1. La/H co-doped o-Hf$_{0.5}$Zr$_{0.5}$O$_2$ (nonpolar Pbcn, La on 6.25% of cation sites, H on 3.12% of anion sites), 0 GPa, Hf$_{15}$Zr$_{15}$La$_2$O$_{62}$H$_2$ quasirandom supercell, single configuration: HSE06 on r2SCAN+rVV10 geometries (remark: not checked against measurements) highest filled level relative to the polar Pca21 phase's (aligned at the anions) -0.19 eV, lowest empty level relative to the polar Pca21 phase's (aligned at the anions) 0.12 eV